Computed values

PBEsol+D3(BJ) run on Mg2GeSiO6 [P21/c] (remark: doubtful: it includes the strain energy of another functional's geometry) finished: energy of formation = -2.52 eV/atom
SOGGA run on Rb3AuI2 [I4/mmm] (remark: doubtful: it includes the strain energy of another functional's geometry) finished: energy of formation = -1.02 eV/atom
PBEsol+D3(BJ) run on Sn2PtS3Se3 [P3m1, no. 156] (remark: doubtful: it relaxed to a cell whose proportions differ from the given one's by over 8%) finished: energy of formation = -0.46 eV/atom
HSE06+D3(BJ) run on Cu2Bi2O2SSe [P4mm, no. 99] (remark: doubtful: it includes the strain energy of another functional's geometry) finished: energy of formation = -0.80 eV/atom
DFT (r2SCAN) run on V4Mo3 [R-3m, no. 166] finished: energy of formation = -0.12 eV/atom
DFT (PBEsol) run on Ta3NbRu5Co [Cm, no. 8] finished: energy of formation = -0.27 eV/atom
DFT (PBEsol) run on ordered Cs0.75Na0.25Te [Immm, no. 71] finished: energy of formation = -0.78 eV/atom
optB88-vdW run on Sn5CdTe3Se3 [P1, no. 1] (remark: doubtful: it includes the strain energy of another functional's geometry) finished: energy of formation = -0.38 eV/atom
hybrid DFT (HSE06) run on ordered Sn0.25Ge0.75 [R-3, no. 148] (remark: doubtful: it includes the strain energy of another functional's geometry) finished: energy of formation = 0.17 eV/atom
PET-OMat-S (machine-learned potential) run on ordered PbS0.2Se0.4Te0.4 [I4mm, no. 107] finished: energy of formation = -0.47 eV/atom
SevenNet-l3i5+D3(BJ) (machine-learned potential) run on La2SSe2 [Cmcm, no. 63] finished: energy of formation = -2.15 eV/atom
DFT (PBEsol) run on K2AsOF5 [I4mm] finished: energy of formation = -2.38 eV/atom